DFT results

| Formula | System | Theory | O-C bond length in the transition state (breaking bond) [angstrom] | Transition-state imaginary-mode wavenumber with immobile slab atoms, sign dropped [cm-1] | q_ads(TS), net Bader charge [e] | ZPE difference between transition state and initial state [eV] |
|---|---|---|---|---|---|---|
| splitting of surface-bound HCOOH into surface-bound CHOH and O on the ruthenium (0001) surface already carrying 1.3 cyclopentadienyl ligands per square nanometer | cell cross-section 1.59 nm^2 | rev-vdW-DF2 | 1.81 | 288 | -0.71 | -0.03 |